Calculated properties

1. gallium dangling bond back-bonded to three nitrogen atoms near the interface of SiO2 on polar Al0.25Ga0.75N faces, 0.6 Å into the Al0.25Ga0.75N from interface 1, the metal face, (0001), of Al0.25Ga0.75N against SiO2, total charge 0, reaction: Ga• + H2O → Ga-OH + H: HSE06 hybrid DFT (remark: one path at one site in one model; the released atom ends up bonded, not free; an end point may not be fully relaxed; may include a change elsewhere in the stack; the end is hardly a minimum; the products have a lower arrangement; not checked against measurements) energy change from the isolated neutral dangling bond and gaseous H2O to the final state 0.48 eV
2. Ga dangling bond with two As and one O back-bond near the Al2O3/cation-terminated In0.5Ga0.5As(001) interface, 0.5 Å into the In0.5Ga0.5As from interface 2, the lower cation-terminated (001) face of In0.5Ga0.5As against Al2O3, total charge 0, reaction: Ga• + H2O → Ga-OH + H: LC-ωPBE (remark: one path at one site in one model; the released atom ends up bonded, not free; the products have a lower arrangement; not checked against measurements) energy change from the isolated neutral dangling bond and gaseous H2O to the final state 0.02 eV
3. SiO2 on a Si(110) substrate, Si dangling bond (backed by three Si, a centre of the Pb family) near the interface, 0.7 Å into the Si from interface 2, total charge 0, reaction: Si• + H2O → Si-OH + H: HISS (remark: one path at one site in one model; the bonds that change differ from those named; the released atom ends up bonded, not free; the products have a lower arrangement; not checked against measurements) energy change from the isolated neutral dangling bond and gaseous H2O to the final state 0.75 eV